Simulation summary

With r2SCAN, we obtain for rhombohedral Ta₃Fe₈Sn (R3m, rhombohedral) (remark: doubtful: it includes the strain energy of another functional's geometry) a formation energy of -0.02 eV per atom. Calculations on hexagonal Ca₃InO (P6₃/mmc, hexagonal) with MACE-MPA-0 (machine-learned potential) yield a formation energy of -1.46 eV per atom. Calculations on trigonal Ti₁₂Al₆CN₅ (P3̄1m, trigonal) with vdW-DF-cx (remark: doubtful: it includes the strain energy of another functional's geometry) yield a formation energy of -1.23 eV per atom. Calculations on tetragonal Mg₁₂PdIn₃ (P4/mmm, tetragonal) with HSE06 (remark: doubtful: it includes the strain energy of another functional's geometry) yield a formation energy of -0.17 eV per atom. With r2SCAN+D3(BJ)-ATM, we obtain for triclinic Mg₂Zn₃S₃O₂ (P1, triclinic) a formation energy of -1.60 eV per atom. Calculations on monoclinic ordered Pb₂CdTe₀.₅S₀.₅Se₂ (C2, monoclinic) with PBEsol (remark: doubtful: it relaxed to a cell whose proportions differ from the given one's by over 8%) yield a formation energy of -0.47 eV per atom. Calculations on cubic CaWF₆ (Fm3̄m, cubic) with PBEsol yield a formation energy of -2.92 eV per atom. Calculations on cubic ordered Cs₀.₅Rb₀.₅VN₂ (F4̄3m, cubic) with rSCAN (remark: doubtful: it includes the strain energy of another functional's geometry) yield a formation energy of -0.91 eV per atom. Calculations on tetragonal ZrNiGe (P4/nmm, tetragonal) with r2SCAN yield a formation energy of -0.79 eV per atom. Calculations on orthorhombic Ta₃W₁₃ (Amm2, orthorhombic) with PBEsol yield a formation energy of -0.07 eV per atom. Calculations on rhombohedral In₃Se (R3̄m, rhombohedral) with r2SCAN+D3(BJ) (remark: doubtful: it includes the strain energy of another functional's geometry) yield a formation energy of -0.27 eV per atom. With PET-OMAD-S (machine-learned potential), we obtain for tetragonal CaLa₃Y₄C₁₆ (I4mm, tetragonal) a formation energy of -0.05 eV per atom.